DFT results

Task: estimate the r²SCAN+rVV10 result for SrPtGe (P2₁3).
Answer: enthalpy of formation -1.00 eV/atom

Task: estimate the r²SCAN+D3(BJ) result for Nb₂ZrSe₆ (C2/m).
Answer: density 5.880 g/cm3, mean nearest-neighbour (NN) spacing 2.608 Å, lattice parameter along the a axis 16.40 Å, b lattice parameter 3.575 Å, c 7.599 Å and β angle of the conventional unit cell 107.9 degrees

Task: estimate the GGA-PBEsol result for Ir₄Au₅Ni (P4/mmm).
Answer: density of states within about 0.2 eV of the Fermi energy 1.458 states/eV per atom, spin polarisation in the vicinity of the Fermi level -4.49 % and max. atomic spin moment ms 0.170 Bohr magnetons

Task: estimate the HSEsol+SOC result for La₄RuAg₂ (C2/m) (at a pressure of 6 GPa).
Answer: volume 23.9 Å³/atom

Q: What does r²SCAN give for LaBi₂O₄I (P4/mmm)?
A: The enthalpy of formation is -2.12 eV/atom.

Q: What does GGA-PBEsol give for Zn₂GeVP₄ (I4̄) (in the Zn₂GeSiP₄ lattice)?
A: The density of states within about 0.2 eV of the Fermi energy is 0.296 states/eV per atom, the spin polarisation in the vicinity of the Fermi level is 72.04 % and the max. atomic spin moment ms is 0.832 Bohr magnetons.

Task: estimate the GGA-PBEsol result for FrHgCu₂S₂ (C2/m) (in the FrAuCu₂S₂ lattice).
Answer: mean nearest-neighbour (NN) spacing 2.421 Å and mean Hg-site bond distance (CN = 2) 2.721 Å

Task: estimate the HSE06+D3 result for C₆H₆In₂F₂S₄ (P1̄) (at a pressure of 1 GPa).
Answer: average electron effective mass 0.67 m₀

Task: estimate the r²SCAN result for antiperovskite Sc3InN (Pm-3m) (at 6 GPa).
Answer: theoretical band gap Eg 0.00 eV

Q: What does LDA give for C2As2F12N2Te4 (P21/c)?
A: The average electron effective mass is 2.32 m₀.

Task: estimate the PET-OMat-S (machine-learned potential) result for KGeBi (P6₃mc).
Answer: G_Hill 9.88 GPa, VRH-averaged elastic modulus E 25.59 GPa, elastic modulus C11 39.78 GPa, elastic modulus C12 15.58 GPa, elastic modulus C13 12.50 GPa and elastic modulus C33 29.56 GPa

Task: estimate the HSE12s result for MnPd₄Au (P1̄).
Answer: density of states within about 0.4 eV of the Fermi energy 0.391 states/eV per atom and max. atomic spin moment ms 4.579 Bohr magnetons

Q: What does GGA-PBEsol give for Ba₂SrBr₆ (P6̄2m)?
A: The Debye temperature derived from elastic moduli is 181.7 K.

Q: What does HSE06 give for NaHCl2 (Pnnm) (+1.5% uniaxial strain along [010])?
A: The average electron effective mass is 0.42 m₀.

Task: estimate the r²SCAN result for Lu₄AsTe₃ (Cmmm) (at a pressure of 0.5 GPa).
Answer: lattice parameter along the a axis 8.489 Å, b lattice parameter 11.91 Å, c 4.161 Å, density 9.138 g/cm3, mean nearest-neighbour (NN) spacing 2.867 Å and minimum first-shell coordination distance d_min of Te 2.981 Å

Q: What does r²SCAN give for SrSb₄O₆Br₂ (I4/mmm)?
A: The harmonic average of the effective mass of holes over crystal directions is 1.080 m₀.

Task: estimate the r²SCAN result for Fe₅Si₂Ge (I4/mmm) (remark: doubtful: it includes the strain energy of another functional's geometry).
Answer: enthalpy of formation -0.06 eV/atom

Q: What does GGA-PBEsol give for HfTa₂Ge₂ (P4/mbm) (-1% uniaxial deformation along [110])?
A: The volume is 16.7 Å³/atom.

Task: estimate the r²SCAN result for Pb₃Zn₅S₈ (P3m1) (remark: doubtful: the gap is so narrow that the bands may be inverted).
Answer: harmonic average of the effective mass of holes over crystal directions 0.539 m₀

Q: What does r²SCAN give for Ta₂Nb₂MoP₅ (P6̄m2) (ordered P6̄m2 structure with 0% unlike-atom pairs)?
A: The volume is 15.6 Å³/atom.

Q: What does OFR2 give for Ni₂Cu₄Al (R3m) (-2.4% equibiaxial strain in (0001))?
A: The density of states within about 0.2 eV of the Fermi energy is 0.597 states/eV per atom and the max. atomic spin moment ms is 0.295 Bohr magnetons.

Task: estimate the MACE-MPA-0 (machine-learned potential) result for FeCo4Si (C2/m).
Answer: volume 11.0 Å³/atom

Q: What does HSE06 give for Li₂HgSiSe₃Te (P1) (ordered P1 structure with 67% unlike-atom pairs) (remark: doubtful: it includes the strain energy of another functional's geometry)?
A: The E − E(Cm ordering) is -8.795 meV per atom.

Q: What does LAK give for Nb₂Zr₂CN₃ (R3̄m)?
A: The theoretical band gap Eg is 0.00 eV.

Task: estimate the r²SCAN result for Ca₃C (Cmme).
Answer: enthalpy of formation 0.38 eV/atom

Task: estimate the r²SCAN+rVV10 result for TiMo₃Se₂Te₆ (P3m1) (-0.5% equibiaxial strain in (0001)).
Answer: lattice parameter along the a axis 3.514 Å, c 27.75 Å, density 7.043 g/cm3, mean nearest-neighbour (NN) spacing 2.667 Å, minimum first-shell coordination distance d_min of Ti 2.529 Å and maximum first-shell Ti–neighbour separation r_max 2.782 Å

Q: What does MS2 give for TaNbTe (P4mm)?
A: The density of states within about 0.2 eV of the Fermi energy is 0.763 states/eV per atom.

Q: What does GGA-PBEsol give for KNiCl3 (Pm-3m) (remark: not the ground state; doubtful)?
A: The lowest zone-centre optic mode frequency (negative when imaginary) is 90.45 cm⁻¹.

Q: What does r²SCAN-L give for CoPd5 (Cmmm) (at 7.5 GPa)?
A: The theoretical band gap Eg is 0.00 eV.

Task: estimate the GGA-PBEsol result for Zn₃Sn₂Se₅ (I4/mmm).
Answer: enthalpy of formation -0.36 eV/atom

Q: What does HSE06 give for NaGaSTe (Ima2) (at 4.5 GPa)?
A: The density is 4.731 g/cm3, the mean nearest-neighbour (NN) spacing is 2.551 Å and the mean Na-site bond distance (CN = 4) is 3.078 Å.

Task: estimate the PBEsol+SOC result for NaSnSb (P63mc) (remark: doubtful: it includes the strain energy of another functional's geometry).
Answer: enthalpy of formation -0.22 eV/atom